Calculations on Au₃Pt₇Se₂₀ in P2/m, No. 10 with r²SCAN+rVV10 yield a density of 9.43 g/cm³, an energy above competing phases of 48 meV/atom, a cohesive energy of 3.86 eV/atom and a states at Fermi level of 0.40 per eV per atom. Calculations on In₂Zn₄O₇ in P6₃/mmc, No. 194 with DFT (r2SCAN) yield a shear modulus of 48 GPa and a Young's modulus of 130 GPa. With DFT (r2SCAN), we obtain for ZnSc₃C in Pm3̄m, No. 221 an energy of formation of -0.52 eV/atom. Calculations on Cu₈NiGe₃ in P6₃, No. 173 with DFT (r2SCAN) yield a bulk modulus of 137 GPa. With r²SCANh, we obtain for Sn₅Ga₁₉SbO₄₀ in Cm, No. 8 a calculated band gap of 1.82 eV. Calculations on Al₉Ca₃NaTe₁₆ in P1, No. 1 with DFT (r2SCAN) yield a volume of 31.6 Å³/atom. With DFT (r2SCAN), we obtain for SrSm3Si4 in Cmcm a density of 5.62 g/cm³, an energy above competing phases of 37 meV/atom and a states at Fermi level of 0.46 per eV per atom. Calculations on GeNb2Se4 in P21/c with r²SCAN+rVV10 yield an energy of formation of -0.84 eV/atom. With DFT (r2SCAN), we obtain for the (0001) facet of SnSrTe₂ in P3̄m1, No. 164 a surface energy of 0.23 J/m2. Calculations on a potassium-for-barium substitution in Ruddlesden-Popper SnBa₂O₄ with r²SCAN, against HSE06's band edges yield a defect's deepest level, from the nearer band edge of 0.83 eV and a defect's acceptor level, above the valence-band top of 0.83 eV. With hybrid DFT (HSE06), we obtain for Ca3SnSe4 in Cmmm a calculated least direct gap of 2.42 eV, a density of 4.31 g/cm³ and an energy above competing phases of 36 meV/atom. Calculations on the (001) facet of GaNiCa in P4/nmm, No. 129 (spin-restricted) with DFT (r2SCAN) yield a work function of 2.23 eV.